Calculated properties

Task: estimate the r²SCAN+rVV10 result for single-layer SnSe contacted by 1T-TaSe₂.
Answer: rigid work of separation 0.385 J/m^2, interlayer distance 3.13 Å and contact work function 4.84 eV

Q: What does r²SCAN+rVV10 give for SrO (100) on Ca₄P₂O (001)?
A: The ideal work of separation (W_sep) is 0.696 J/m^2, the minimum interfacial distance is 2.34 Å and the potential step due to the interface dipole is -1.61 eV.

Q: What does r²SCAN+rVV10 give for MgSiN₂ (010) on InGaN₂ (010) [wurtzite (10-10)]?
A: The ideal work of separation (W_sep) is 1.98 J/m^2, the minimum interfacial distance is 1.82 Å and the potential step due to the interface dipole is -0.249 eV.

Task: estimate the r²SCAN+rVV10 result for Pt (111) on Ir (111).
Answer: ideal work of separation (W_sep) 4.73 J/m^2, minimum interfacial distance 2.74 Å and work function difference (film minus the substrate) 0.135 eV

Q: What does r²SCAN+rVV10 give for Pm-3m TiRu(110) on Pm-3m BaZrO3(100), fit 3?
A: The minimum interfacial distance is 2.00 Å and the potential step due to the interface dipole is 1.65 eV.

Q: What does r²SCAN+rVV10 give for F-43m CdSe(100) on R-3m CuCrO2(1-102)?
A: The ideal work of separation (W_sep) is 0.745 J/m^2, the minimum interfacial distance is 2.26 Å and the potential step due to the interface dipole is 0.0392 eV.

Q: What does r²SCAN+rVV10 with HSE06 band edges give for the Pt (100)/PbBi₂S₄ (001) contact (remark: this method failed a lab check: a barrier's change between two metals on one substrate)?
A: The electron barrier height is 0.0350 eV and the hole barrier height is 1.25 eV.

Q: What does r²SCAN+rVV10 give for a bilayer with MoSeTe on top of WSe₂?
A: The Eb is 17.4 meV/Å^2, the interlayer distance is 3.76 Å and the interface dipole barrier is -0.0487 eV.

Q: What does HSE06 with r²SCAN's spin-orbit shift give for CdI2 on SnSe2?
A: The theoretical band gap Eg of the bottom layer is 1.45 eV and the theoretical band gap Eg of the top layer is 3.12 eV.

Task: estimate the r2SCAN result for Sc3P in Cmcm.
Answer: theoretical density 3.35 g/cc, cohesive energy (E_coh) 4.76 eV atom⁻¹ and total density of states (TDOS) at EF 0.741 per eV per atom

Task: estimate the r²SCAN+rVV10 result for LiCl (100) on Sb₂S₃ (100).
Answer: ideal work of separation (W_sep) 0.219 J/m^2, minimum interfacial distance 2.71 Å and potential step due to the interface dipole 0.0684 eV

Task: estimate the HSE06 + SOC result for In0.1875Al0.6875Ga0.125As0.5Sb0.5/InP on InP(001).
Answer: electron barrier from the first layer into the second layer -0.746 eV, hole barrier from the first layer into the second layer 0.650 eV, theoretical band gap Eg of the first layer 1.48 eV and theoretical band gap Eg of the second layer 1.38 eV

Q: What does r²SCAN+rVV10 with HSE06 band edges give for SrF₂ (110) on a MoO₃ (100) substrate, fit 2?
A: The hole barrier from the film into the substrate is 1.11 eV and the electron barrier from the substrate into the film is 6.98 eV.

Task: estimate the r²SCAN+rVV10 with HSE06 band edges result for SnS₂ (0001) on a CrSBr (001) substrate.
Answer: hole barrier from the film into the substrate -0.339 eV and electron barrier from the substrate into the film 0.211 eV

Q: What does r2SCAN give for V₅B₆ in Cmmm, no. 65?
A: The net magnetization is 0.0 Bohr magnetons per atom.

Task: estimate the r²SCAN+rVV10 result for PbTe (111) on MoSe₂ (0001).
Answer: ideal work of separation (W_sep) 0.297 J/m^2, minimum interfacial distance 3.30 Å and potential step due to the interface dipole -0.427 eV